{"formula": "adsorbed H atom on the Si-terminated (011) surface of IrSi (cell axes b < a < c) carrying 10.2 preadsorbed F per nm²", "case": "1.57 nm² cell", "xc": "rev-vdW-DF2", "remark": "the surface itself rearranges; the layer rearranges into a lower form than its reference; an adsorbed state may be short-lived; the layer has a lower arrangement that the search missed; the search may have missed a lower arrangement of the layer; may include a further rebuilding of the surface", "net Bader charge on the adsorbate [e]": -0.01, "work function change on adsorption [eV]": -0.03, "highest harmonic wavenumber of the adsorbate [cm-1]": 2159}
{"formula": "AlClI(ads) on Ni2Al3(10-11) with Al termination", "xc": "rev-vdW-DF2", "net Bader charge on the adsorbate [e]": -0.79, "work function change on adsorption (one adsorbate per 1.21 nm²) [eV]": 0.84, "highest harmonic wavenumber of the adsorbate [cm-1]": 497}